* the reaction AlH2F* → AlHF* + H* on Al-terminated D023-ZrAl3(110): optB88-vdW//rev-vdW-DF2 (remark: this method puts whole depositions too far uphill) ΔE$_r$ (each adsorbed species calculated separately) 0.15 eV
* porous organosilicate glass (SiCOH) with two methyl groups to three Si (modelled as Si27C18O45H54), reaction Si-O + CH3OH → Si-OCH3 + H-O of one molecule with one Si-O bond, at one 1.61 Å bond picked for a low transition state, with the attacked Si bonded to 4 O, and the leaving O to 2 Si at an angle of 148° to the bond: rev-vdW-DF2 on r2SCAN+rVV10 geometries (remark: the same calculation in r2SCAN+rVV10 missed its lab check on reaction energies; the glass is a bond-switching model) product-state energy with the free molecule plus empty glass as the zero of energy (negative = more stable) -0.23 eV
* reaction Al(CH3)3* → Al(CH3)2* + CH3* on Al/Ni-terminated NiAl(110) precovered with 3.0 (EtCp) per nm², slab cell with a surface area of 1.64 nm²: optB88-vdW//rev-vdW-DF2 (remark: this method puts whole depositions too far uphill; it may split as it lands) ΔE$_r$ (each adsorbed species calculated separately) 0.73 eV
* the reaction HCOOH* → HCOO* + H* on Ru(0001) precovered with 1.9 (MeCp) per nm², 1.59 nm² cell: optB88-vdW//rev-vdW-DF2 (remark: not checked against measurements) ΔE$_r$ (each adsorbed species calculated separately) -1.37 eV